{"compound": "amorphous In-Zn oxide (In:Zn = 1:2)", "system": "Zn atom (bonded to 4 O; 3.52 Å from the defect) at an O vacancy holding one H (charge +1; as H on metal; the missing O was bonded to 2 In and 2 Zn; nearest metals Zn at 2.0 Å, Zn at 2.1 Å, In at 2.1 Å, In at 2.4 Å and Zn at 3.4 Å)", "method": "r2SCAN", "remark": "such values missed their lab check; a learned potential made the glass", "quadrupole coupling C_Q of ⁶⁷Zn [MHz]": -16.4, "field-gradient asymmetry η": 0.28}
{"compound": "a-In–Ga–Zn–O with cation ratio In:Ga:Zn = 1:1:4", "system": "Zn atom (bonded to 4 O; 2.47 Å from the defect) at interstitial H (charge +1; as a hydroxyl; nearest metals Zn at 2.3 Å, Zn at 2.4 Å, Zn at 2.5 Å, Zn at 2.6 Å and In at 2.7 Å)", "method": "LAK on r²SCAN geometries", "remark": "such values missed their lab check; a learned potential made the glass", "quadrupole coupling C_Q of ⁶⁷Zn [MHz]": -18.0}
{"compound": "a-In–Ga–Zn–O with cation ratio In:Ga:Zn = 1:1:2", "system": "Zn atom (bonded to 4 O at 1.93 to 2.08 Å), no defects, quench #3", "method": "r²SCAN with semicore states", "remark": "such values missed their lab check; a learned potential made the glass", "quadrupole coupling C_Q of ⁶⁷Zn [MHz]": -18.8}
{"compound": "a-InGaZnO4 cooled at a rate of 3 × 10¹² K/s", "system": "Zn atom (bonded to 5 O; 2.51 Å from the defect) at an O vacancy holding two H (charge +2; as one H on metal and a hydroxyl; the missing O was bonded to 1 In, 1 Ga and 1 Zn; nearest metals In at 2.0 Å, Ga at 2.0 Å, Zn at 2.5 Å, Zn at 2.9 Å and Ga at 2.9 Å)", "method": "LAK on r²SCAN geometries", "remark": "such values missed their lab check; a learned potential made the glass", "quadrupole coupling C_Q of ⁶⁷Zn [MHz]": 11.8}
{"compound": "a-In–Ga–Zn–O with cation ratio In:Ga:Zn = 3:1:2", "system": "Zn atom (bonded to 4 O at 1.88 to 2.22 Å), no defects, quench #2", "method": "LAK on r²SCAN geometries", "remark": "such values missed their lab check; a learned potential made the glass; the sign means little, as η is near 1", "quadrupole coupling C_Q of ⁶⁷Zn [MHz]": -30.0}
{"compound": "amorphous Ga-Zn-O with Ga:Zn = 5:1", "system": "Zn atom (bonded to 4 O; 3.17 Å from the defect) at an O vacancy holding one H (charge +1; as H on metal; the missing O was bonded to 3 Ga; nearest metals Ga at 1.7 Å, Ga at 1.8 Å, Ga at 2.2 Å, Ga at 3.5 Å and Ga at 3.5 Å)", "method": "LAK on r²SCAN geometries", "remark": "such values missed their lab check; a learned potential made the glass", "quadrupole coupling C_Q of ⁶⁷Zn [MHz]": 44.7}
{"compound": "amorphous In-Ga-Zn oxide (In:Ga:Zn = 4:1:1)", "system": "Zn atom (bonded to 4 O at 1.92 to 2.14 Å), defect-free, quenched sample 2", "method": "r2SCAN", "remark": "such values missed their lab check; a learned potential made the glass; the sign means little, as η is near 1", "quadrupole coupling C_Q of ⁶⁷Zn [MHz]": 34.1, "field-gradient asymmetry η": 0.94}
{"compound": "amorphous In-Ga-Zn oxide (In:Ga:Zn = 1:3:6)", "system": "Zn atom (bonded to 3 O and 1 H; to 4 O without the defect; 1.77 Å from the defect) at an O vacancy holding one H (charge -1; as H on metal; the missing O was bonded to 1 In, 1 Ga and 2 Zn; nearest metals Ga at 1.9 Å, Zn at 2.0 Å, Zn at 2.3 Å, In at 2.9 Å and Zn at 3.5 Å)", "method": "r2SCAN", "remark": "such values missed their lab check; a learned potential made the glass; it may ionize in a larger cell; metals trap two of the electrons, and in HSE06 such forms are almost never as stable as charge +1", "quadrupole coupling C_Q of ⁶⁷Zn [MHz]": -27.0, "field-gradient asymmetry η": 0.35}
{"compound": "a-In–Ga–Zn–O with cation ratio In:Ga:Zn = 2:1:2", "system": "Zn atom (bonded to 4 O; 3.07 Å from the defect) at an O vacancy holding two H (charge 0; as two H on metals; the missing O was bonded to 2 In and 2 Zn; nearest metals In at 2.2 Å, In at 2.2 Å, Zn at 2.6 Å, Zn at 3.1 Å and In at 3.7 Å)", "method": "HSE06 on r²SCAN geometries", "remark": "such values missed their lab check; a learned potential made the glass", "quadrupole coupling C_Q of ⁶⁷Zn [MHz]": 25.7}
{"compound": "amorphous In-Ga-Zn oxide (In:Ga:Zn = 2:1:3)", "system": "Zn atom (bonded to 4 O; 3.46 Å from the defect) at an O vacancy (charge +2; the missing O was bonded to 2 In and 1 Zn; nearest metals Zn at 2.1 Å, In at 2.2 Å, In at 2.3 Å, In at 3.3 Å and Zn at 3.5 Å)", "method": "LAK on r²SCAN geometries", "remark": "such values missed their lab check; a learned potential made the glass", "quadrupole coupling C_Q of ⁶⁷Zn [MHz]": -14.6}
{"compound": "a-In–Ga–Zn–O with cation ratio In:Ga:Zn = 2:3:1", "system": "Zn atom (bonded to 3 O; to 4 O without the defect; 2.48 Å from the defect) at an O vacancy holding one H (charge +1; as H on metal; the missing O was bonded to 2 In, 1 Ga and 1 Zn; nearest metals Ga at 1.8 Å, In at 2.1 Å, Zn at 2.5 Å, In at 2.5 Å and In at 3.6 Å)", "method": "LAK on r²SCAN geometries", "remark": "such values missed their lab check; a learned potential made the glass", "quadrupole coupling C_Q of ⁶⁷Zn [MHz]": 51.3}
{"compound": "amorphous In-Zn oxide (In:Zn = 1:3)", "system": "Zn atom (neighbours O at 1.94, 1.96 and 2.03 Å; H at 1.64 Å; nearest metal Zn at 2.79 Å; 1.64 Å from the defect) at an O vacancy holding two H (charge 0; as two H on metals; the missing O was bonded to 2 In and 2 Zn; nearest metals Zn at 1.9 Å, Zn at 2.3 Å, In at 2.4 Å, In at 2.6 Å and Zn at 2.7 Å)", "method": "HSE06 on r²SCAN geometries", "remark": "such values missed their lab check; a learned potential made the glass; includes a lasting rearrangement of the glass", "quadrupole coupling C_Q of ⁶⁷Zn [MHz]": 30.8, "field-gradient asymmetry η": 0.55}